r2SCAN+rVV10 predicts that orthorhombic TlCl3 in Cmcm, orthorhombic has an atomic volume of 25.5 Å3/atom.

PySCF (B3LYP, small basis) predicts that BF(N1CC1)2, 400 °C has a reaction energy on oxide of -0.35 eV, a common logarithm of the selectivity for the oxide surface of 1.59, a log10 hole-coating exposure (Pa·s) of 5.91 and a log10 of the fractional coverage of the slower surface of -1.12.